DFT results

With B3LYP, we obtain for In$_8$SnSi$_7$O$_{28}$ (Cm, No. 8) a heat of formation of -2.30 eV atom⁻¹.
With HSE06, we obtain for InNbO$_3$ (Fd$\bar{3}$m, No. 227) an atomic volume of 14.7 Å^3/atom.
With r2SCAN, we obtain for W3NiB3 (Cmcm) an atomic volume of 10.3 Å^3/atom.
With r2SCAN+rVV10, we obtain for the (10$\bar{1}$) surface of K$_2$NaBP$_2$ (C2/m, No. 12) (remark: about 0.6 eV less on a face of like energy) a semi-local DFT electron affinity (EA) of 1.16 eV and an ionization potential (semilocal DFT) of 3.31 eV.
Calculations on BaSn$_3$O$_4$ (P$\bar{6}$2c, No. 190) with r2SCAN yield a ρ$_{calc}$ of 5.93 g/cm3, an energy relative to competing phases of 33 meV per atom and a cohesive energy of 4.75 eV atom⁻¹.
With r2SCAN, we obtain for Ca2Pd5P2 (P4/mmm) a net magnetization of 0.00 μ_B/atom.
With r2SCAN, we obtain for Gd$_3$AsS$_2$ (P$\bar{3}$m1, No. 164) a K$_0$ of 87 GPa.
Calculations on RbSmGeSe$_4$ (P2$_1$2$_1$2$_1$, No. 19) with r2SCAN+rVV10 yield a modulus of elasticity in shear of 11 GPa and an elastic modulus (E) of 30 GPa.
With r2SCAN, we obtain for Mg2ZrIr3 (Cmmm) a modulus of elasticity in shear of 89 GPa and an elastic modulus (E) of 227 GPa.
With r2SCAN+rVV10, we obtain for SrIn$_4$ (I4/mmm, No. 139) a proportion of the equilibrium crystal habit covered by {001} faces of 2.1 %.
With r2SCAN, we obtain for Ac$_2$HgS$_4$ (I$\bar{4}$2d, No. 122) a heat of formation of -1.80 eV atom⁻¹.
Calculations on Cu$_8$Zn$_{16}$Al$_8$TeS$_{31}$ (Cm, No. 8) with B3LYP yield a net magnetization of 0.00 μ_B/atom.
With the study of doping limits (r2SCAN, against HSE06's band edges), we obtain for Ca$_5$ZnO$_6$ (C2/m, No. 12) an n-type doping limit (E$_{CBM}$ − E$_F$) of 1.53 eV and a p-type pinning energy relative to the VBM of 0.74 eV.
Calculations on PSe$_2$ (C2, No. 5) with optB86b-vdW yield an atomic volume of 25.1 Å^3/atom.
With r2SCAN, we obtain for the (10$\bar{1}$4) surface of TiCrC$_2$ (R$\bar{3}$m, No. 166) (remark: on (10−14), N next to Ti, H to C) an E$_{FS}$(NH$_3$ dissociation, adjacent fragments, r²SCAN) of -0.14 eV.
Calculations on CaZr$_4$N$_5$ (I4/m, No. 87) with r2SCAN yield a calculated E$_{gap}$ of 0.00 eV.